DFT results

gas-phase reaction Zr(CH3O)(MeCp)2(CH3) → Zr(HCHO)(MeCp)2 + CH4 by ωB97M(2)//PBE0-D3(BJ) (remark: the same calculation in ωB97M-V missed its lab check on main-group barriers) -> activation enthalpy of an individual reaction step at 298 K 138.8 kJ/mol
free-standing (010) slab of monoclinic (P21/c) Hf0.5Zr0.5O2 with 6 cation layers, hafnium and zirconium occupying alternate planes, 1 HCl added to each face of the 27 Å² cell by r²SCAN+rVV10 (remark: not checked against measurements; sensitive to the arrangement of H; the k-mesh can miss a band edge) -> bulk-based electron affinity of the surface with the higher vacuum level 4.10 eV, bulk-based EA of the surface with the lower E_vac 4.07 eV
gaseous AsO2I, name: iododioxoarsenic by ωB97X-D3(BJ) -> Hirshfeld atomic charge of As 0.60 e, charge on each oxygen atom by Hirshfeld partitioning -0.34 e, Hirshfeld atomic charge of I 0.09 e
the gas-phase ligand exchange ZnCl2 + Al(CH3)3 → Zn(CH3)Cl + Al(CH3)2Cl by PBE0-D3(BJ)//ωB97X-D3(BJ) (remark: not checked against measurements) -> enthalpy of reaction at 298 K -49.4 kJ/mol
cubic Mo (Im-3m), Ru diffusion via vacancies, substitutional on the Mo site, paired with V_Mo by RPBE on r²SCAN geometries (remark: not checked against measurements) -> migration energy for three-dimensional diffusion 1.12 eV, E_saddle,max (solute hops) − E_min (solute–vacancy pair) 0.96 eV, binding energy of the solute–vacancy pair (positive values mean binding) 0.40 eV
two-atom system of uncharged Al and Ge in free space, lowest-lying state found, unrestricted orbitals by scalar-relativistic r²SCAN -> 2M_S at R = 1.1 Å 1, 2M_S at R = 1.2 Å 1, 2M_S at R = 1.3 Å 1, 2M_S at R = 1.4 Å 1, 2M_S at R = 1.5 Å 1, 2M_S at R = 1.6 Å 1
polar orthorhombic (Pca21) Hf0.5Zr0.5O2 with La on 6.25% of the cation sites, Ge on 3.12% of the cation sites and compensating vacancies on 1.56% of the O sites, stress-free, one quasi-random Zr15Hf14La2GeO63 cell, single domain, axis 1 the long one and 3 along the polarization as counted from fluorite by r2SCAN (remark: not checked against measurements) -> piezoelectric charge coefficient (d33) -1.4 pm/V, piezoelectric charge coefficient (d31) -3.8 pm/V, piezoelectric charge coefficient (d32) -1.8 pm/V, piezoelectric charge coefficient (d15) -2.5 pm/V, piezoelectric charge coefficient (d24) 9.7 pm/V, effective thin-film piezoelectric constant d33,f, clamped in plane, along c -3.14 pm/V
gaseous Ta(O)Me3, name: trimethyloxotantalum by binary-encounter-Bethe (BEB) theory on Hartree-Fock orbitals with an ωB97M-V threshold (remark: not checked against measurements; Hartree-Fock's electronic state may differ from DFT's) -> electron-impact ionization rate constant (Maxwellian EEDF, Te = 2 eV) 2.6e-16 m³/s, electron-impact ionization rate constant (Maxwellian EEDF, Te = 3 eV) 2.4e-15 m³/s, electron-impact ionization rate constant (Maxwellian EEDF, Te = 5 eV) 1.7e-14 m³/s, electron-impact ionization rate constant (Maxwellian EEDF, Te = 10 eV) 9.6e-14 m³/s